lithium metatantalate (LiTaO3) (Cmcm); PBEsol; ΔE (vs. R3c phase) 190.7 meV atom⁻¹